Calculated properties

Rh₃Ho₂Ge₅ (space group Ibam, no. 72), (101)-oriented surface
functional: DFT-r2SCAN
work function: 4.28 eV

Al₃MnCa₂ (space group R-3m, no. 166), (20-25)-oriented surface
functional: DFT-r2SCAN
work function: 3.22 eV

PdAg2S (space group Cmcm), (530) surface
functional: r²SCAN+rVV10
work function: 4.43 eV

Li3In3Bi2 (space group R-3m), (10-11) surface
functional: DFT-r2SCAN
work function: 4.11 eV